Measurements on unstrained TiSe2 (P-3m1) find a refractive index of 5.92. Within LDA, 1T-TiSe2 (space group P-3m1) (+1.5% uniaxial strain along [1-100], other dimensions held) is found to have an optical reflectivity at a wavelength of 589 nm of 29.67 %, a refractive index at 589 nm of 2.261, an extinction coefficient κ (λ = 589 nm) of 1.492, a refractive index at 193 nm of 0.986 and an extinction coefficient κ (λ = 193 nm) of 1.336.
Within LDA, USb2 (space group P4/nmm, no. 129) is found to have an optical reflectivity at a wavelength of 589 nm of 54.28 %, a refractive index at 589 nm of 3.705, an extinction coefficient κ (λ = 589 nm) of 3.205, a refractive index at 193 nm of 1.358 and an extinction coefficient κ (λ = 193 nm) of 2.793.
ZrPt5Ag2 (space group I4/mmm, no. 139) was studied in PBEsol, where its optical reflectivity at a wavelength of 589 nm equals 58.14 %, its refractive index at 589 nm equals 3.837, its extinction coefficient κ (λ = 589 nm) equals 3.643, its refractive index at 193 nm equals 1.423 and its extinction coefficient κ (λ = 193 nm) equals 1.867.
CaFeSb2O6 (space group R3, no. 146) was studied in OFR2, where its optical reflectivity at a wavelength of 589 nm equals 19.12 %, its refractive index at 589 nm equals 2.505, its extinction coefficient κ (λ = 589 nm) equals 0.321, its refractive index at 193 nm equals 1.954 and its extinction coefficient κ (λ = 193 nm) equals 1.137.